elementary step SiHF* + * → SiH* + F* on Mo3Si(110) with Si termination by RPBE//rev-vdW-DF2 (remark: not checked against measurements) → ΔEr (each adsorbed species calculated separately) 0.13 eV
isomerization of the cyclic adsorbate cyclo[CCCCH(O)CHCH]* to ring-opened CCHCHCH(O)CC* on Mo(321) by r²SCAN+rVV10//rev-vdW-DF2 (remark: not checked against measurements) → ΔEr (each adsorbed species calculated separately) -0.49 eV
the reaction Al(C2H5)* → Al* + C2H5* on Al/Rh-terminated RhAl(110) by r²SCAN+rVV10//rev-vdW-DF2 (remark: this method puts whole depositions too far uphill) → ΔEr (each adsorbed species calculated separately) 1.00 eV
clean ruthenium (0001) surface, reaction HfI4 → HfI4* (between the inhibitors) at a full inhibitor layer of 3-hexyne (bound by hexyne → C6H9* + ½ H2; 3.2 per nm²), less one molecule per cell,, in-plane cell area 1.57 nm² by rev-vdW-DF2//r²SCAN+rVV10 (remark: not checked against measurements; the inhibitors move aside, over an unknown barrier) → reaction energy to the adsorbed products, relative to the separated reactants -2.70 eV
Cu2O(100) with a bridging OH density of 5.6 nm⁻², as a model of the native oxide on Cu, reaction OH* + BuSH → SBu* + H2O (BuSH = butanethiol), in-plane cell area 1.43 nm² by rev-vdW-DF2//r²SCAN+rVV10 (remark: not checked against measurements; the gaseous product is hardly bound there) → reaction energy to the adsorbed products, relative to the separated reactants -0.59 eV
dried amorphous SiO2 with 1.4 × 10¹⁴ free OH/cm² and strained, exposed surface Si, reaction Ge2H6 → GeH3* + GeH3* (opening one of the surface's Si-O bonds), in-plane cell area 1.45 nm² by ωB97M-V//r²SCAN+rVV10 (remark: not checked against measurements; one patch of a glass that a learned potential made; the slab has a lower form) → reaction energy to the adsorbed products, relative to the separated reactants -0.69 eV
decomposition of surface-bound CCO to surface-bound C2 and O on Rh(111) already carrying 7.9 O adatoms per nm², slab cell with a surface area of 1.01 nm² by rev-vdW-DF2 (remark: not checked against measurements; the layer rearranges into a higher form than its reference, and a lower one may exist; the search may have missed a lower arrangement of the layer) → ΔEr (each adsorbed species calculated separately) 2.78 eV
surface reaction Ti(NH3)I3(ads) → Ti(NH2)(HI)I2(ads) on TiN(100) with N/Ti termination by r²SCAN+rVV10//rev-vdW-DF2 (remark: this method puts whole depositions too far uphill; a bond is so stretched that an adsorbate may be little more than its pieces) → ΔEr (each adsorbed species calculated separately) 1.42 eV
reaction Ir(cod)(Cp)* → Ir(Cp)* + cod* on Ir(211), cod: 1,5-cyclooctadiene by RPBE//rev-vdW-DF2 (remark: this method puts whole depositions too far uphill) → ΔEr (each adsorbed species calculated separately) -3.14 eV
NiAl(110) at a terrace F density of 4.3 per nm², etch step *AlF2 + *F → AlF3(g) (the Al is an adatom, and takes F from the terrace), 0.92 nm² slab cell by RPBE//r²SCAN+rVV10 (remark: not checked against measurements) → reaction energy including product desorption 0.12 eV, reaction energy excluding product desorption -0.77 eV, energy to desorb the gaseous product 0.89 eV, reaction energy to the adsorbed product in its lowest form found -1.10 eV, desorption energy of the gas-phase product from its most stable adsorbed configuration found 1.22 eV
elementary step Al(C2H5)Cl* + * → Al(C2H5)* + Cl* on Al3Ti(110) with Al termination by optB88-vdW//rev-vdW-DF2 (remark: this method puts whole depositions too far uphill) → ΔEr (each adsorbed species calculated separately) 0.28 eV
reaction of adsorbed H2O with adsorbed Cl to form adsorbed HCl and adsorbed OH on the Al-terminated (100) facet of RuAl by optB88-vdW//rev-vdW-DF2 (remark: not checked against measurements) → ΔEr (each adsorbed species calculated separately) 0.85 eV
otherwise bare Si(001)-(2×1), reaction GeH3* → GeH2* + H* (decomposition of an adsorbed fragment; the group's H moves to a surface Si atom that is three or more bonds from its site, and its Ge atom bonds to a surface Si atom that is two bonds from its site) at the two atoms of one dimer (Si-GeH3 and Si-H), in-plane supercell area 2.36 nm² by r²SCAN+rVV10 (remark: not checked against measurements) → ΔE_rxn, product at the best site found -1.05 eV
the reaction AlHBr2* → AlBr2* + H* on Al-terminated Al3Ta(110) by r²SCAN+rVV10//rev-vdW-DF2 (remark: this method puts whole depositions too far uphill) → ΔEr (each adsorbed species calculated separately) 0.76 eV
clean tungsten (110) surface, reaction Si(nBu)(OH)3 → Si(nBu)(OH)2* + OH* (Si(nBu)(OH)3 = butyltrihydroxysilane), in-plane cell area 1.13 nm² by RPBE//r²SCAN+rVV10 (remark: not checked against measurements) → adsorbed-product state energy with respect to the isolated reactants (with annealing of the surface) -0.61 eV
pristine bixbyite Y2O3(111) surface, ligand transfer O* + SOCl2 → O-SOCl* + Cl*, which hands Cl to a top Y atom (originally bonded to 5 O), 1.94 nm² slab cell by RPBE//r²SCAN+rVV10 (remark: not checked against measurements; the ligand ends on another atom) → reaction energy ΔE = E(product) − E(separated reactants), most favorable site found -2.67 eV
CH3CH(CH2)NCHCNC(CH2)CH3(ads) → CH3CH(CH2)NCHCNC(CH2)CH2(ads) + H(ads) on Ni-terminated δ-Ni2Si(100) (axes b < a < c) by r²SCAN+rVV10//rev-vdW-DF2 (remark: not checked against measurements) → ΔEr (each adsorbed species calculated separately) 0.30 eV
elementary step *CH3NH2 → *CH2NH2 + *H on the Si/Ti-terminated (131) facet of TiSi2 (C54 structure, a < b < c) by r²SCAN+rVV10//rev-vdW-DF2 (remark: not checked against measurements) → ΔEr (each adsorbed species calculated separately) 0.40 eV
a-Al2O3 slab with 7.2 surface OH per nm², reaction SiMe3(NEt2) → SiMe3* + NEt2* (SiMe3(NEt2) = (diethylamino)trimethylsilane), in-plane cell area 1.11 nm² by optB88-vdW//r²SCAN+rVV10 (remark: not checked against measurements; one patch of a glass that a learned potential made; the slab has a lower form) → adsorbed-product state energy with respect to the isolated reactants (with annealing of the surface) -1.09 eV
the reaction Ni(Me-amd)2* → Ni(Me-amd)* + Me-amd* on Ni/Si-terminated NiSi(111), Me-amd: N,N'-dimethylacetamidinate by r²SCAN+rVV10//rev-vdW-DF2 (remark: this method puts whole depositions too far uphill) → ΔEr (each adsorbed species calculated separately) -1.33 eV
elementary step SiH2* + * → SiH* + H* on TaSi2(10-12) with Si termination by rev-vdW-DF2 (remark: not checked against measurements) → ΔEr (each adsorbed species calculated separately) -0.23 eV
bond scission of adsorbed NH3 that gives NH2* and H* on nickel (111) by optB88-vdW//rev-vdW-DF2 (remark: not checked against measurements) → ΔEr (each adsorbed species calculated separately) 0.07 eV
otherwise clean Ge(001)-2×1, reaction SiH2Cl* → SiH2* + Cl* (decomposition of an adsorbed fragment; the group's Cl moves to a surface Ge atom that is three or more bonds from its site, and its Si atom bonds to a surface Ge atom that is two bonds from its site) at the two atoms of one dimer (Ge-SiH2Cl and Sn-Cl), 2.56 nm² cell by RPBE//r²SCAN+rVV10 (remark: not checked against measurements; a state with two lone dangling bonds may have a lower, spin-polarized form; other bonds change too) → reaction energy, E(products) − E(reactants) 0.82 eV
the reaction CH2CH* + O* → C2H2* + OH* on Co(0001) by optB88-vdW//rev-vdW-DF2 (remark: not checked against measurements) → ΔEr (each adsorbed species calculated separately) -0.39 eV
CH3C(N)NC(CH2)O* + O* -> CH3C(N)NC(CH)O* + OH* on Cu (111) by RPBE//rev-vdW-DF2 (remark: not checked against measurements) → ΔEr (each adsorbed species calculated separately) 0.25 eV
hydroxylated monoclinic HfO2(-111) with 2.3 terminal and 2.3 bridging OH/nm², reaction O-Hf(NMe2)3* + O3 → O-Hf(NMe2)2(NMeCH2-OOOH)* (oxidant's insertion; following O-H* + Hf(NMe2)4 → O-Hf(NMe2)3* + HNMe2; the grafted Hf is bonded to two O of the surface), in-plane supercell area 1.31 nm² by ωB97M-V//r²SCAN+rVV10 (remark: not checked against measurements) → E_rxn (product vs. separated reactants) -2.70 eV
a-TiO2 slab with 4.1 surface OH per nm², reaction O-H* + Ru(EtCp)2 → O-Ru(EtCp)* + EtCpH (Ru(EtCp)2 = bis(ethylcyclopentadienyl)ruthenium) at a full inhibitor layer of bis(dimethylamino)dimethylsilane (bound by SiMe2(NMe2)2 + H* → SiC4H12N* + C2H7N; 2.0 per nm²), less one molecule per cell,, in-plane cell area 1.46 nm² by optB88-vdW//r²SCAN+rVV10 (remark: not checked against measurements; one patch of a glass that a learned potential made) → reaction energy to the adsorbed products, relative to the separated reactants -0.37 eV, overall reaction energy, separated reactants to separated products 1.28 eV